Computed values

* Σ29 (520)[001] symmetric tilt grain boundary in bcc Ta: r²SCAN shortest Ta-Ta distance 2.59 Å